Simulation summary

* ZnO (P63mc), wurtzite structure, in biaxial tension in (10-10), equal strains in the plane, free along its normal: HSE06 on r²SCAN geometries (remark: not checked against measurements; in r2SCAN an instability sets in before the peak) ideal strength under biaxial loading estimated at the strain where the r2SCAN stress–strain curve peaks 22.5 GPa
* LiTaO<sub>3</sub> (lithium tantalate) (R3c, rhombohedral), LiNbO3-type structure, in biaxial tension in (11-20), equal strains in the plane, free along its normal: PBEsol (remark: not checked against measurements; the structure may change to another form before the highest stress; in r2SCAN an instability sets in before the peak) first-peak true stress of the perfect crystal in biaxial tension 16.4 GPa, in-plane equibiaxial strain ΔL/L<sub>0</sub> at the stress peak 15 %